DFT results

Formula & Space group & System & Method & Remark & Result \\
\hline
α-aluminium oxide & - & Ru_Al center, in its lowest form at each charge & DD-r²SCAN & not checked against measurements & relaxation volume (charge -1, Fermi level at the valence band top) 8.1 Å³; relaxation volume (charge -1, Fermi level at the conduction band bottom) 0.0 Å³; slope of the formation energy with tensile biaxial strain in the (001) plane (charge -1, Fermi level at the valence band top) -302 meV/%; slope of the formation energy with tensile strain under uniaxial stress along [100] (charge -1, Fermi level at the valence band top) -106 meV/% \\
wurtzite-type AlN substituted with magnesium on 6.25% of the cation sites and compensating nitrogen vacancies on 2.08% of the nitrogen sites & - & stress-free, one quasi-random Al45Mg3N47 cell & r²SCAN+rVV10 & - & mean Bader charge of Al 2.50 e; mean Bader charge of Mg 1.68 e; mean Bader charge of N -2.50 e \\
clean Ru(0001) & - & ordered monolayer of the carboxylic acid C13H26O2 (R-COOH → RCOO* + ½ H2, R = dodecyl), 4.54 molecules per nm², 2 per cell & rev-vdW-DF2 & this kind of calculation missed its lab check & monolayer thickness (from the uncoated surface's top atom to the molecules', not counting H) 14.9 Å \\
indium(III) nitride & P6₃mc, hexagonal & 90° basal-plane Shockley partial, Burgers vector 1/3⟨1-100⟩, line along ⟨11-20⟩, glide plane (0001), core structure: glide set, with the double-period reconstruction, dipole array with cores 17 Å apart & r2SCAN & not checked against measurements & prelogarithmic elastic factor 0.177 eV/Å; excess volume per unit length (mean of the In and N cores) 0.0 Å³/Å \\
gaseous W(PF3)2⁺ & - & quartet, cation of: bis(trifluorophosphine)tungsten & ωB97X-D3(BJ) & a ground state's spin is unsure & zero-point energy 0.602 eV \\
one N2 molecule on free-standing monolayer 1H-MoS2 with one Mo vacancy & - & - & r²SCAN+rVV10 & r2SCAN+rVV10 missed its lab check on the few such cases measured & adsorption energy (in its physisorption well, negative if bound) -0.096 eV \\
gas-phase dissociative ionization e⁻ + nPrOH → CH3CH2CH2O + H⁺ + 2 e⁻ & - & parent molecule: 1-propanol & B2GP-PLYP-D3(BJ)//ωB97X-D3(BJ) & this method's mean absolute error is over its lab check's limit & thermochemical threshold energy at 0 K 17.90 eV \\
nickel monosilicide & Pnma, orthorhombic & V_Ni–V_Si complex & r2SCAN & not checked against measurements & migration volume (along a) -3.4 Å³; Vineyard attempt frequency (along a) 160 THz; magnitude of the saddle's imaginary frequency (along a) 2.8 THz \\